Calculated properties

Calculations on wurtzite GaN:Ge with 18.8% cation-site substitution and 6.25% of cation sites vacant for charge compensation (cell relaxed to zero stress, single Ga36Ge9N48 SQS, lowest-energy polarization inversion path found with no imposed uniformity, 48 f.u.) with DFT-PBEsol (remark: not checked against measurements) yield a ferroelectric switching barrier of 88.4 meV per formula unit.
With DFT-PBEsol, we obtain for polar o-HfO2 with 6.25% of the cations replaced by Al and 1.56% of the O sites left vacant as compensation ((001) thin film, in-plane biaxial strain -1%, one Hf30Al2O63 quasirandom supercell, homogeneous ferroelectric switching along the polar/spacer layer-exchange path) (remark: not checked against measurements) a ferroelectric switching barrier of 59.1 meV per formula unit, a relative energy of the reversed state (initial state = 0, dopants not redistributed) of 26.8 meV per formula unit and a spontaneous polarisation along c, taken as half the switched charge of 49.2 μC cm⁻².
With HSE06 on r2SCAN+rVV10 geometries, we obtain for polar o-HfO2 with 3.12% of the cations replaced by Ba and 1.56% of the O sites left vacant as compensation ((001) thin film, in-plane biaxial strain +2%, one Hf31BaO63 quasirandom supercell, homogeneous ferroelectric switching along the polar/spacer layer-exchange path) (remark: not checked against measurements) a ferroelectric switching barrier of 18.2 meV per formula unit.
With DFT (LDA), we obtain for polar orthorhombic (Pca21) Hf0.25Zr0.75O2 with Ce on 6.25% of the cation sites (stress-free, one quasi-random Zr23Hf7Ce2O64 cell, uniform polarization reversal through the tetragonal structure) (remark: not checked against measurements) a ferroelectric switching barrier of 34.4 meV per formula unit, a relative energy of the reversed state (initial state = 0, dopants not redistributed) of 2.5 meV per formula unit and a spontaneous polarisation along c, taken as half the switched charge of 53.6 μC cm⁻².
With DFT-PBEsol, we obtain for polar orthorhombic Hf0.5Zr0.5O2 (space group 29) with a cation-site Ti fraction of 6.25% ((001) film, equibiaxial strain -2%, one SQS realization (Hf15Zr15Ti2O64), lowest unconstrained path found for polarization switching in 32 f.u.) (remark: not checked against measurements; the path passes a structure below both polar states) a ferroelectric switching barrier of 27.4 meV per formula unit.
Calculations on the polar Pca2₁ phase of HfO2 with 12.5 cat.% Sc and F on 6.25% of anion sites (cell relaxed to zero stress, single Hf28Sc4O60F4 SQS, lowest-energy polarization inversion path found with no imposed uniformity, 32 f.u.) with DFT-PBEsol (remark: not checked against measurements) yield a ferroelectric switching barrier of 48.0 meV per formula unit.
Calculations on wurtzite Al0.83Sc0.17N with Y on 2.08% of the cation sites (stress-free, one quasi-random Al39Sc8YN48 cell, uniform polarization reversal through the layered hexagonal structure) with DFT (LDA) (remark: not checked against measurements) yield a ferroelectric switching barrier of 112.7 meV per formula unit and a relative energy of the reversed state (initial state = 0, dopants not redistributed) of 1.3 meV per formula unit.
Calculations on w-GaN:Lu with Lu at 8.33% of cation sites (film orientation (0001), biaxial strain -3%, one Ga44Lu4N48 SQS, switching path: uniform, via layered hexagonal) with r2SCAN+rVV10 (remark: not checked against measurements) yield a ferroelectric switching barrier of 639.3 meV per formula unit, a relative energy of the reversed state (initial state = 0, dopants not redistributed) of 0.0 meV per formula unit and a spontaneous polarisation along c, taken as half the switched charge of 142.0 μC cm⁻².
Calculations on polar orthorhombic ZrO2 (space group 29) with a cation-site Ce fraction of 6.25% ((001)-oriented film at -1% epitaxial strain, biaxial, one Zr30Ce2O64 special quasirandom structure, uniform switching through the Pbcm phase, oxygen ions passing through the cation planes) with DFT (LDA) (remark: not checked against measurements) yield a ferroelectric switching barrier of 128.0 meV per formula unit, a relative energy of the reversed state (initial state = 0, dopants not redistributed) of -0.2 meV per formula unit and a spontaneous polarisation along c, taken as half the switched charge of 68.5 μC cm⁻².
With r2SCAN+rVV10, we obtain for hexagonal wurtzite AlN containing boron on 8.33% of cation sites, arranged as whole columns along [0001] (stress: 0, cell: Al44B4N48, polarization switching: homogeneous, path: via layered hexagonal) (remark: not checked against measurements) a ferroelectric switching barrier of 319.6 meV per formula unit and a relative energy of the reversed state (initial state = 0, dopants not redistributed) of 0.0 meV per formula unit.
With r2SCAN+rVV10, we obtain for polar orthorhombic (Pca21) Hf0.5Zr0.5O2 with Y on 6.25% of the cation sites, Sc on 6.25% of the cation sites and compensating vacancies on 3.12% of the O sites (stress-free, one quasi-random Hf14Zr14Y2Sc2O62 cell, uniform polarization reversal with oxygen crossing the cation planes, through Pbcm) (remark: not checked against measurements; the polar phase is strongly distorted) a ferroelectric switching barrier of 176.1 meV per formula unit, a relative energy of the reversed state (initial state = 0, dopants not redistributed) of 22.3 meV per formula unit and a spontaneous polarisation along c, taken as half the switched charge of 77.3 μC cm⁻².
Calculations on w-GaN:Nd with Nd at 8.33% of cation sites (cell relaxed to zero stress, single Ga44Nd4N48 SQS, lowest-energy polarization inversion path found with no imposed uniformity, 48 f.u.) with DFT-r2SCAN (remark: not checked against measurements) yield a ferroelectric switching barrier of 88.0 meV per formula unit.
Calculations on wurtzite ZnO alloyed with Mg at 25% of cation sites, with Mg filling contiguous (0001) planes in turn (stress: 0, cell: Zn36Mg12O48, polarization switching: homogeneous, path: via layered hexagonal) with r2SCAN+rVV10 (remark: not checked against measurements) yield a ferroelectric switching barrier of 64.3 meV per formula unit and a relative energy of the reversed state (initial state = 0, dopants not redistributed) of 0.0 meV per formula unit.
With DFT-PBEsol, we obtain for polar o-Hf0.5Zr0.5O2 with 6.25% of the cations replaced by Sc and 1.56% of the O sites left vacant as compensation (ε = 0% (biaxial), (111) film, Hf15Zr15Sc2O63 SQS supercell, uniform P reversal along the tetragonal-mediated path) (remark: not checked against measurements) a ferroelectric switching barrier of 46.2 meV per formula unit, a relative energy of the reversed state (initial state = 0, dopants not redistributed) of 5.7 meV per formula unit and a spontaneous polarisation along c, taken as half the switched charge of 50.7 μC cm⁻².
With DFT (LDA), we obtain for w-GaN:B with B at 4.17% of cation sites (zero stress, one Ga46B2N48 SQS supercell, coherent switching path through the planar layered-hexagonal structure) (remark: not checked against measurements) a ferroelectric switching barrier of 474.3 meV per formula unit and a relative energy of the reversed state (initial state = 0, dopants not redistributed) of 0.0 meV per formula unit.
With DFT-PBEsol, we obtain for polar o-Hf0.5Zr0.5O2 with 6.25% of the cations replaced by Sc and 1.56% of the O sites left vacant as compensation (cell relaxed to zero stress, single Hf15Zr15Sc2O63 SQS, lowest-energy polarization inversion path found with no imposed uniformity, 32 f.u.) (remark: not checked against measurements; its saddle is one of uniform reversal) a ferroelectric switching barrier of 42.0 meV per formula unit.